## Ga$_{3}$AlN$_{2}$As$_{2}$ (Cmm2, no. 35)
revTPSS results
remark: doubtful: it includes the strain energy of another functional's geometry
formation energy from the elements: -0.22 eV per atom

## Ti3TaMoAl (I4/mmm)
OFR2 results
formation energy from the elements: -0.14 eV per atom

## AlZr$_{3}$Ti$_{2}$ (P4/mmm, no. 123)
DFT (r2SCAN) results
formation energy from the elements: -0.10 eV per atom

## Ta2WMoP4 (P3m1)
PET-OMAD-S (machine-learned potential) results
formation energy from the elements: -0.76 eV per atom

## BaAg$_{2}$GaGe (I-4m2, no. 119)
MS-PBEl results
formation energy from the elements: -0.28 eV per atom

## La$_{2}$Ru$_{4}$ZnSi$_{3}$ (P-4m2, no. 115)
DFT (r2SCAN) results
formation energy from the elements: -0.68 eV per atom

## AgIn3As2Te2 (P-4m2)
DFT (PBEsol) results
formation energy from the elements: -0.20 eV per atom

## PbB$_{2}$ZrS$_{3}$O$_{3}$ (P1, no. 1)
MACE-MPA-0 (machine-learned potential) results
formation energy from the elements: -1.66 eV per atom

## Cd$_{5}$S$_{4}$Te (R3m, no. 160)
PET-MAD-S 1.6 (machine-learned potential) results
formation energy from the elements: -0.75 eV per atom

## beta-V$_{2}$N
RPA@r2SCAN results
formation energy from the elements: -0.97 eV per atom
expt.: formation enthalpy -0.9138 eV/atom (298 K)

## WVIr2 (P4/mmm)
optB86b-vdW results
formation energy from the elements: -0.39 eV per atom

## Rh2CdIn (P4/mmm)
r2SCAN+SOC results
formation energy from the elements: -0.38 eV per atom

## In$_{6}$AlP$_{6}$Sb (R3m, no. 160)
DFT (LDA) results
remark: doubtful: it includes the strain energy of another functional's geometry
formation energy from the elements: -0.21 eV per atom

## Hf$_{4}$AsGaN$_{2}$ (P-6m2, no. 187)
DFT (r2SCAN) results
formation energy from the elements: -1.29 eV per atom

## InSBr (Pmn2$_{1}$, no. 31)
DFT (LDA) results
formation energy from the elements: -0.82 eV per atom

## Hf2Mo2C3 (I4/mmm)
BEEF-vdW results
remark: doubtful: it includes the strain energy of another functional's geometry
formation energy from the elements: -0.50 eV per atom

## TiIrCuGa (F-43m, no. 216)
WC results
formation energy from the elements: -0.51 eV per atom

## CaSn$_{3}$Se$_{4}$ (Pm-3m, no. 221)
DFT (r2SCAN) results
formation energy from the elements: -0.87 eV per atom

## Ga$_{2}$PSb (I-42d, no. 122)
r2SCAN+rVV10 results
remark: doubtful: it includes the strain energy of another functional's geometry
formation energy from the elements: -0.32 eV per atom

## HfZr$_{3}$Ga$_{4}$Sb$_{4}$ (I4mm, no. 107)
DFT (r2SCAN) results
formation energy from the elements: -0.47 eV per atom

## HfRuIrAl (F-43m)
WC results
formation energy from the elements: -0.92 eV per atom

## GaPS₂Se₂ (C2)
N12 results
remark: doubtful: it includes the strain energy of another functional's geometry
formation energy from the elements: -0.34 eV per atom

## Ta$_{2}$MoPt (Fm-3m, no. 225)
SevenNet-l3i5 (machine-learned potential) results
formation energy from the elements: -0.41 eV per atom

## TaNbCo3Ag (R3m)
SevenNet-l3i5 (machine-learned potential) results
formation energy from the elements: 0.10 eV per atom